- magnesium oxide (MgO), interstitial manganese diffusion, path: the lowest for long-range travel, charge +2: PBEsol (remark: a rival form or path lies close; not checked against measurements) migration volume (positive if pressure raises the barrier) 0.4 Å3
- cubic diamond (C), V_{C}-mediated Se_{C} diffusion, path: the lowest for long-range travel, charge 0: r²SCAN (remark: depends on the cell's size; a rival form or path lies close; this method missed its lab check) migration volume (positive if pressure raises the barrier) 4.6 Å3, rate of change of the diffusion barrier with equibiaxial tensile strain in the (001) plane, lowest value over orientations -442 meV/%, highest slope of migration energy vs. tensile biaxial strain in the (001) plane among hop orientations 69 meV/%, smallest signed change in migration barrier per unit tensile strain over all orientations, uniaxial stress along [110] -305 meV/%, upper limit over orientations of the slope of hopping barrier versus tensile strain, uniaxial loading along [110] 277 meV/%
- anatase (TiO2), interstitial ruthenium diffusion, path: the lowest for long-range travel, charge +4: r²SCAN (remark: a rival form or path lies close; not checked against measurements) migration volume (positive if pressure raises the barrier) -0.9 Å3
- tetragonal rutile SnO2, interstitial nitrogen diffusion, path: the lowest for long-range travel along one line, charge +1: r²SCAN (remark: a change of spin could lower the barrier; a rival form or path lies close; not checked against measurements) migration volume (positive if pressure raises the barrier) -3.1 Å3
- C-type Sc2O3, interstitial silver diffusion, path: the lowest for long-range travel, charge +1: PBEsol (remark: a rival form or path lies close; not checked against measurements) migration volume (positive if pressure raises the barrier) 3.8 Å3, rate of change of the diffusion barrier with equibiaxial tensile strain in the (001) plane, lowest value over orientations -57 meV/%, highest slope of migration energy vs. tensile biaxial strain in the (001) plane among hop orientations -25 meV/%, smallest signed change in migration barrier per unit tensile strain over all orientations, uniaxial stress along [110] -74 meV/%, upper limit over orientations of the slope of hopping barrier versus tensile strain, uniaxial loading along [110] 56 meV/%
- sinoite (Si2N2O), interstitial palladium diffusion, path: the lowest for long-range travel along one line, charge +1: HSE06 (remark: a rival form or path lies close; not checked against measurements) migration volume (positive if pressure raises the barrier) 4.7 Å3
- zinc-blende ZnS [F-43m, #216], interstitial chlorine diffusion, path: the lowest for long-range travel, charge +1: HSE06 (remark: a rival form or path lies close; not checked against measurements) migration volume (positive if pressure raises the barrier) -0.7 Å3, rate of change of the diffusion barrier with equibiaxial tensile strain in the (001) plane, lowest value over orientations -25 meV/%, highest slope of migration energy vs. tensile biaxial strain in the (001) plane among hop orientations 58 meV/%, smallest signed change in migration barrier per unit tensile strain over all orientations, uniaxial stress along [110] -13 meV/%, upper limit over orientations of the slope of hopping barrier versus tensile strain, uniaxial loading along [110] 33 meV/%
- alpha-quartz GeO2 [P3_121, #152], interstitial bromine diffusion, path: the lowest for long-range travel along one line, charge -1: HSE06 (remark: a rival form or path lies close; not checked against measurements) migration volume (positive if pressure raises the barrier) 9.3 Å3, ∂E_m/∂ε_biax in the (001) plane, tensile strain positive -41 meV/%, smallest signed change in migration barrier per unit tensile strain over all orientations, uniaxial stress along [100] -37 meV/%, upper limit over orientations of the slope of hopping barrier versus tensile strain, uniaxial loading along [100] -1 meV/%
- theta-Al2O3 [C2/m, #12], interstitial zinc diffusion, path: the lowest for long-range travel along one line, charge 0: r²SCAN (remark: a rival form or path lies close; not checked against measurements) migration volume (positive if pressure raises the barrier) 4.6 Å3, ∂E_m/∂ε_biax in the (001) plane, tensile strain positive -67 meV/%, strain derivative of the migration barrier for uniaxial stress along [100] (tensile strain positive) -39 meV/%
- Ni [Fm-3m], Ti migration by the vacancy mechanism, path: the lowest for long-range travel, on Ni's site, paired with a vacancy of Ni: PBEsol (remark: the same calculation in RPBE missed its lab check) migration volume (positive if pressure raises the barrier) 1.8 Å3, rate of change of the diffusion barrier with equibiaxial tensile strain in the (111) plane, lowest value over orientations -43 meV/%, highest slope of migration energy vs. tensile biaxial strain in the (111) plane among hop orientations -29 meV/%, smallest signed change in migration barrier per unit tensile strain over all orientations, uniaxial stress along [100] -91 meV/%, upper limit over orientations of the slope of hopping barrier versus tensile strain, uniaxial loading along [100] 51 meV/%
- gallium arsenide (GaAs), V_{As}-mediated S_{As} diffusion, path: the lowest for long-range travel, charge -2: r²SCAN (remark: a rival form or path lies close; this method missed its lab check) migration volume (positive if pressure raises the barrier) -10.1 Å3, rate of change of the diffusion barrier with equibiaxial tensile strain in the (001) plane, lowest value over orientations -36 meV/%, highest slope of migration energy vs. tensile biaxial strain in the (001) plane among hop orientations 126 meV/%, smallest signed change in migration barrier per unit tensile strain over all orientations, uniaxial stress along [110] -102 meV/%, upper limit over orientations of the slope of hopping barrier versus tensile strain, uniaxial loading along [110] 158 meV/%